Within PBEsol, the (010) surface of Tl2HgSe2 (Pbam) (22.8 Å film) is found to have a CBM depth below vacuum of 4.7 eV. A (100) film of Na2Tl3Br5 (about 13 Å thick (on the ordered crystal's own axes), with In for the outermost Tl) was studied in r2SCAN, where its CBM depth below vacuum equals 3.3 eV. A 2D slab of SnHf2Se6 (P-31m, No. 162) (N = 2 layers) was studied in r2SCAN+D3(BJ), where its CBM depth below vacuum equals 5.7 eV. The (010) surface of MgLa2ZrO6 (P21/c) (8.6 Å film) was studied in HSE06, where its CBM depth below vacuum equals 1.8 eV. The (11-20) surface of PbSn2Se2Te (P3m1) (6.5 Å film) was studied in HISS+SOC, where its CBM depth below vacuum equals 4.0 eV. Within HSE06, the (100) MgBa2F6 surface (I4/mmm, No. 139) (4.0 Å slab) is found to have a CBM depth below vacuum of 1.2 eV. Within PBEsol, the (100) surface of BaInAlTe4 (P4/nbm) (12.8 Å film) is found to have a CBM depth below vacuum of 4.2 eV. the (001) Ba2PN3 surface (P-1, No. 2) (6.3 Å slab) was studied in HISS+SOC, where its CBM depth below vacuum equals 0.6 eV.